{"compound": "InAuSb₂", "space_group": "P2/m, No. 10", "system": "recoil-free γ-ray resonance absorption by gold-197", "method": "r²SCAN+rVV10", "nuclear quadrupole splitting of Au [mm/s]": 2.65, "main component Vzz of the EFG tensor at Au [×10²¹ V/m²]": 24.2, "quadrupole asymmetry parameter for gold": 0.44}
{"compound": "AuCu₄Sr₂Ge₃", "space_group": "P-4m2, No. 115", "system": "recoil-free γ-ray resonance absorption by gold-197", "method": "r2SCAN", "nuclear quadrupole splitting of Au [mm/s]": 2.05, "main component Vzz of the EFG tensor at Au [×10²¹ V/m²]": 19.3, "quadrupole asymmetry parameter for gold": 0.00}
{"compound": "Au₂Sr₅", "space_group": "C2/c, No. 15", "system": "recoil-free γ-ray resonance absorption by gold-197", "method": "r2SCAN", "nuclear quadrupole splitting of Au [mm/s]": -1.21, "main component Vzz of the EFG tensor at Au [×10²¹ V/m²]": -10.1, "quadrupole asymmetry parameter for gold": 0.90}
{"compound": "Ir2AuBe3", "space_group": "P4/mmm", "system": "197Au Mössbauer spectrum", "method": "r2SCAN", "nuclear quadrupole splitting of Au [mm/s]": -2.46, "main component Vzz of the EFG tensor at Au [×10²¹ V/m²]": -23.2, "quadrupole asymmetry parameter for gold": 0.00}
{"compound": "Mg2CoIrAs2", "space_group": "Ibam", "system": "193Ir Mössbauer spectrum", "method": "r2SCAN", "nuclear quadrupole splitting of Ir [mm/s]": 0.05, "main component Vzz of the EFG tensor at Ir [×10²¹ V/m²]": 0.30, "quadrupole asymmetry parameter for iridium": 0.98}
{"compound": "AuBaF₆", "space_group": "C2/m, No. 12", "system": "recoil-free γ-ray resonance absorption by gold-197", "method": "r2SCAN", "nuclear quadrupole splitting of Au [mm/s]": -1.15, "main component Vzz of the EFG tensor at Au [×10²¹ V/m²]": -10.9, "quadrupole asymmetry parameter for gold": 0.00}
{"compound": "IrLaC", "space_group": "P4₂/mmc, No. 131", "system": "recoil-free γ-ray resonance absorption by iridium-193", "method": "r2SCAN", "nuclear quadrupole splitting of Ir [mm/s]": -12.60, "main component Vzz of the EFG tensor at Ir [×10²¹ V/m²]": -81.7, "quadrupole asymmetry parameter for iridium": 0.05}
{"compound": "BiIrSr₂N", "space_group": "P4/mmm, No. 123", "system": "recoil-free γ-ray resonance absorption by iridium-193", "method": "r²SCAN+rVV10", "nuclear quadrupole splitting of Ir [mm/s]": -8.82, "main component Vzz of the EFG tensor at Ir [×10²¹ V/m²]": -57.2, "quadrupole asymmetry parameter for iridium": 0.00}
{"compound": "Ag3Au", "space_group": "I4/mmm", "system": "197Au Mössbauer spectrum", "method": "r2SCAN", "nuclear quadrupole splitting of Au [mm/s]": 0.02}
{"compound": "InIr₆La₁₂", "space_group": "Im-3, No. 204", "system": "recoil-free γ-ray resonance absorption by iridium-193", "method": "r2SCAN", "nuclear quadrupole splitting of Ir [mm/s]": 4.46, "main component Vzz of the EFG tensor at Ir [×10²¹ V/m²]": 28.6, "quadrupole asymmetry parameter for iridium": 0.26}
{"compound": "Sn₂AuCuBa", "space_group": "I-4m2, No. 119", "system": "recoil-free γ-ray resonance absorption by gold-197", "method": "r2SCAN", "nuclear quadrupole splitting of Au [mm/s]": -0.25, "main component Vzz of the EFG tensor at Au [×10²¹ V/m²]": -2.37, "quadrupole asymmetry parameter for gold": 0.00}
{"compound": "CrPd6Au", "space_group": "P4/mmm", "system": "197Au Mössbauer spectrum", "method": "r2SCAN", "nuclear quadrupole splitting of Au [mm/s]": 0.25, "main component Vzz of the EFG tensor at Au [×10²¹ V/m²]": 2.34, "quadrupole asymmetry parameter for gold": 0.00}